Simulation summary

Compound & System & Theory & Bader charge of the reacting Cu atom at the transition state [e] & Bader charge of the reacting C atom at the transition state [e] & Bader charge of the reacting H atom at the transition state [e] \\
\hline
bare Cu(111) & reaction SiH2(NEt2)2 → C8H21N2Si* + H* (by C-H scission; SiH2(NEt2)2 = bis(diethylamino)silane), 1.48 nm² cell & r2SCAN+rVV10 & 0.08 & 0.55 & -0.24 \\